Compound  Space group  System  Functional  Remark  Result
FeB-type titanium monosilicide  -  (1 0 0) slab, 13.1 Å thick film  DFT (PBE)  -  ⟨dNN⟩ 2.471 Å; geometric slab thickness excluding atomic radii 11.44 Å; minimum nearest-neighbour distance 2.385 Å
InBP₂  R3m  (11-20) slab, 3.7 Å thick film  DFT (PBEsol)  -  electron affinity χ 4.25 eV
HgCdSTe  R3m  (11-20) slab, 6.6 Å thick film  HSE06 hybrid DFT  -  computed lowest direct band-gap energy E_dir 1.808 eV
lanthanum oxyfluoride  F-43m  (1 1 0) slab, 6.1 Å thick film  HSE06@PBE  -  computed energy gap 4.80 eV
SiSn  P-6m2  -  HSE06@PBE  -  computed energy gap 0.62 eV
ZrHf₅N₈  I-4  -  DFT (PBEsol)  -  Hill shear modulus 22.85 GPa; Young's modulus E in the Hill approximation 64.85 GPa; highest Γ-point phonon frequency of the simulation cell 784.8 cm^-1; Hf₃N₄–Zr₃N₄ mixing energy (I-43d endmembers as reference) 0.343 meV atom⁻¹; Hill-averaged Poisson ratio 0.419
Nb₅C₂N₃  P-6m2  Cl_C, 1-in-8 replacement  DFT (PBEsol)  -  unit-cell edge length a 2.980 Å; lattice parameter c 14.41 Å; doped-site bond distance d_avg, averaged over the 6 nearest neighbours 2.366 Å; per-atom volume change ΔV/V0 1.689 %
In5GaAlN7  Cm  As substituting for N (site 2 of 7), 1 in 21  SevenNet-0 (machine-learned potential)  -  energy of substitution 1.69 eV
HfTi₂CN₂  Imm2  Zr_Ti (site 2 of 2), 1-in-10 replacement  DFT (PBEsol)  -  DOS within ~0.4 eV of EF 0.331 states/eV per atom
InScO3  C2/m  (100) surface, 23.0 Å film  DFT-LDA  -  computed energy gap 1.99 eV
AlScB₂N₄  Pm  -  AM05  -  mh* (harmonic average over directions) 1.274 m0
Pb₂SSe  R-3m  (11-20) slab, 4.3 Å thick film  PET-OMAD-S (machine-learned potential)  -  surface energy per unit area 0.26 J m-2
CdMg₃  Pm-3m  (1 1 1) slab, 5.1 Å thick film  DFT (PBEsol)  -  surface energy per unit area 0.63 J m-2
TiGeCSi  P3m1  v_Si×, 36-atom supercell  DFT (PBEsol)  -  DOS within ~0.4 eV of EF 0.228 states/eV per atom
B19 PtTi  -  (0 0 1) slab, 14.5 Å thick film  PW91  -  DOS within ~0.2 eV of EF 1.001 states/eV per atom
ReHfSi  P31m  Hf_Re×, 27-atom supercell  r2SCAN meta-GGA  -  average nearest-neighbor outward relaxation at the defect site 0.065 Å; largest displacement of a host atom 0.095 Å
TaSnS2  P63/mmc  neutral Ta vacancy, 32-atom cell, from the pure elements  DFT (PBEsol)  -  formation energy 5.03 eV
Ta₃TiC₃  R3m  (11-20) slab, 7.7 Å thick film  DFT (PBE)  doubtful: it includes the strain energy of another functional's geometry  surface energy per unit area 3.57 J m-2
NbVAs4  Cm  -  PET-OMat-S (machine-learned potential)  -  formation enthalpy -0.41 eV/atom
o-hafnium oxide  Pca2₁  (1 0 0) slab, 5.2 Å thick film  HSE06@PBE  -  ionization potential (IP) 8.65 eV
Al₄B₄P₅N₃  Imm2  -  PBE+D3(BJ)  -  DOS within ~0.4 eV of EF 0.109 states/eV per atom
ruthenium dioxide  I4₁/amd  (1 1 0) slab, 6.7 Å thick film  DFT (PBEsol)  -  ⟨dNN⟩ 1.907 Å; geometric slab thickness excluding atomic radii 5.250 Å; minimum nearest-neighbour distance 1.877 Å
Ru4Cu3Ag  R-3m  -  DFT (PBE)  -  DOS within ~0.4 eV of EF 1.124 states/eV per atom
GaAl₂P₂As  P3m1  (11-20) slab, 3.9 Å thick film  HSE06@PBE  -  electron affinity χ 3.41 eV
In3Al3P2Sb4  P3m1  -  DFT (PBE)  -  bulk modulus K 48 GPa
rock-salt TiN  Fm-3m  -  DFT (PBEsol)  -  DOS within ~0.4 eV of EF 0.429 states/eV per atom
Ga₂InP₃  P6₃mc  -  r2SCAN meta-GGA  -  unit-cell edge length a 3.946 Å; lattice parameter c 19.61 Å; density ρ 4.359 g/cm^3; ⟨dNN⟩ 2.392 Å; minimum nearest-neighbour distance 2.357 Å
SnK₈Si₃O₁₂  Pm  -  SevenNet-0+D3(BJ) (machine-learned potential)  doubtful: the cell and its end members may not have kept one structure  K₂SnO₃–K₂SiO₃ mixing energy (Pnma endmembers as reference) 37.50 meV atom⁻¹
Ga₃AlMgCdO₈  R3m  -  SevenNet-0 (machine-learned potential)  -  Hill shear modulus 58.29 GPa; Young's modulus E in the Hill approximation 156.2 GPa; highest Γ-point phonon frequency of the simulation cell 737.8 cm^-1; CdMgGa₄O₈–CdMgAl₄O₈ mixing energy (F-43m endmembers as reference) 1.348 meV atom⁻¹; Hill-averaged Poisson ratio 0.340; vL (polycrystal) 6.698 km s⁻¹
Th3B2C3  P2/m  (110) surface, 7.8 Å film  DFT (PBEsol)  -  ⟨dNN⟩ 2.022 Å; geometric slab thickness excluding atomic radii 5.923 Å; minimum nearest-neighbour distance 1.465 Å
CuAl₂  P-3m1  Pd_Cu, 1-in-9 replacement  DFT-LDA  doubtful  DOS within ~0.4 eV of EF 0.251 states/eV per atom
FeMnSe₂  P-4m2  sheet, 4-layer-thick film  DFT (PBE)  doubtful  work function Φ 4.46 eV